Computed values

| Formula | Space group | Case | Method | Remark | Net magnetic moment [μB/atom] |
|---|---|---|---|---|---|
| Ba$_2$TaMnO$_6$ (barium tantalum manganese oxide) | Fm$\bar{3}$m, #225 | - | r2SCAN | not the ground state | 0.40 |
| intermetallic Fe$_3$Ni$_3$Ga$_2$ | Fmmm, #69 | - | PBEsol | doubtful: it relaxed to a cell whose proportions differ from the given one's by over 8% | 1.01 |
| intermetallic ScTiInAl | I4/mmm, #139 | - | r2SCAN+SOC | - | 0.45 |
| Ca2Co3Au | R-3m | -2% biaxial strain in the (10-10) plane | HSE06 | - | 0.72 |
| intermetallic TaIrCoAl | R3m, #160 | -3% biaxial strain in the (110) plane, other dimensions held | r2SCAN | - | 0.00 |
| Zn$_2$VO$_4$ (zinc vanadium oxide) | C2/m, #12 | - | PBEsol+U | - | 0.14 |
| WV2S5Te | Cm | - | r2SCAN | - | 0.18 |
| VS$_2$ (vanadium sulfide) | R3m, #160 | - | PBEsol+SOC | - | 0.26 |